PbCaF4 in P4/mmm / DFT (PBEsol) / low-frequency dielectric constant: 15.0
TiSi2Se6 in P-31m, no. 162 / HISS / wavenumber of the lowest-lying optical phonon at the Brillouin zone centre (negative if imaginary): 83.39 cm-1
CaMgO2 in Pmmn, +0.8% biaxial strain in the (001) plane / r2SCAN+D3(BJ)-ATM / strain energy per atom: 1.349 meV atom⁻¹ / average in-plane stress (σxx + σyy)/2 (tensile > 0): 2.329 GPa
MgCeSn in I4/mmm, no. 139 / HSE06 hybrid DFT (remark: doubtful) / atomic volume: 28.1 Å^3/atom
Ag2CdSiTe4 in I-42m, no. 121 / DFT (PBEsol) (remark: without LO-TO splitting) / highest optical phonon frequency at Γ: 342 cm-1
Na3TaSe2S2 in Fmm2 / r2SCAN meta-GGA (remark: doubtful) / mh* (harmonic average over directions): 8.565 mₑ
Ta2NbC3 in P4/nmm, no. 129 / BLYP / enthalpy of formation: -0.65 eV/atom
Ge2N2O in Cmc21, +0.8% biaxial strain in the (001) plane / HLE17 / calculated band gap: 3.10 eV
Ba3Sc2S6 in I4/mmm, no. 139 / r2SCAN-L / effective mass of electrons: 1.04 mₑ
Cu2ZnIn2Se2S3 in Cm, no. 8 / r2SCAN meta-GGA (remark: doubtful: the gap is so narrow that the bands may be inverted) / mh* (harmonic average over directions): 0.233 mₑ
ordered In1.5Ga0.5S1.5Se1.5 in R3, no. 146, (0001) plane strained biaxially by -3% / HSE06 hybrid DFT / strain energy per atom: 20.90 meV atom⁻¹ / average in-plane stress (σxx + σyy)/2 (tensile > 0): -5.045 GPa
RuRh7 in Fm-3m, no. 225, same cell size and shape as RuPt7 / r2SCAN meta-GGA / mean nearest-neighbor separation: 2.772 Å / mean distance between the rhodium site and the 12 closest atoms: 2.772 Å
SrSn5 in P6/mmm, no. 191, same cell size and shape as SrIn5 / DFT-LDA (remark: without LO-TO splitting) / highest optical phonon frequency at Γ: 156 cm-1
BaSrCaFeO5 in Imm2, no. 44 / HSE06 hybrid DFT / N(E) within ~0.4 eV of EF: 0.151 states/eV per atom / spin polarisation in the vicinity of the Fermi level: 100 % / maximum local spin moment: 3.617 μB / formation energy referenced to the Immm phases of BaSr2FeO5 and BaCa2FeO5: 8.363 meV atom⁻¹
monoclinic NO2 in P2_1/c, no. 14 / DD-RSH-CAM / calculated direct band gap: 7.350 eV
BaPbLu4O8 in Amm2, no. 38 / HSE06 hybrid DFT / calculated band gap: 4.07 eV
LaBiGa2O6 in R3 / DFT-LDA / mh* (harmonic average over directions): 1.546 mₑ
CaMgK2I6 in Pm, no. 6, same cell size and shape as CaMgTl2I6 / MVS / calculated direct band gap: 3.940 eV
Zr3CuAl3Si2 in P-62m, no. 189 / optB88-vdW (remark: doubtful: the average over energy may be far from the value at the Fermi level itself, and can even change the other way) / N(E) within ~0.2 eV of EF: 0.372 states/eV per atom
Zn3TeS2 in I2_12_12_1, no. 24, (001) plane strained biaxially by +2% / DFT-LDA / strain energy per atom: 5.670 meV atom⁻¹ / average in-plane stress (σxx + σyy)/2 (tensile > 0): 2.279 GPa
CaMgSi2Al in I-4m2, no. 119 / DFT-LDA (remark: doubtful: it includes the strain energy of another functional's geometry) / enthalpy of formation: -0.31 eV/atom
MnCoNiZn in F-43m, no. 216 / r2SCAN meta-GGA / wavenumber of the lowest-lying optical phonon at the Brillouin zone centre (negative if imaginary): 211.7 cm-1
Ga3BAs4 in R3m, no. 160, same cell size and shape as Ga3BP4 / r2SCAN meta-GGA / calculated band gap: 0.49 eV
ordered Cd0.125Zn0.875Se0.25Te0.75 in Pmm2, no. 25, (010) plane strained biaxially by +0.8% / DFT (PBEsol) (remark: without LO-TO splitting) / highest optical phonon frequency at Γ: 203 cm-1
BeSiAs2 in Pna2_1, no. 33 / r2SCAN meta-GGA / wavenumber of the lowest-lying optical phonon at the Brillouin zone centre (negative if imaginary): 90.53 cm-1
zinc-blende BeSe in F-43m, at 20 GPa / PET-OMAD-S (machine-learned potential) / atomic volume: 14.1 Å^3/atom
Mo2RuAl in P4mm, no. 99, same cell size and shape as Mo2RuCu / optB88-vdW / N(E) within ~0.2 eV of EF: 0.761 states/eV per atom / average vF: 3.352 10⁵ m/s
AlBN2 in P-4m2, no. 115, (001) plane strained biaxially by +1% / DFT (PBEsol) (remark: without LO-TO splitting) / highest optical phonon frequency at Γ: 1047 cm-1
Sc2NiAl in Pmm2, no. 25 / r2SCAN meta-GGA / enthalpy of formation: -0.45 eV/atom
Ta2NbSn2 in P4/mbm, no. 127 / HSE06 hybrid DFT / calculated band gap: 0.00 eV
NiSi in P4/nmm / r2SCAN meta-GGA / a: 3.121 Å / unit-cell edge length c: 4.663 Å / ρ_calc: 6.343 g/cc / mean nearest-neighbor separation: 2.329 Å; vs lab value: NiSi (Pnma): density 5.927 g/cm³ (X-ray)
Cu2TiP2 in P-3m1, no. 164 / r2SCAN meta-GGA / K0: 139 GPa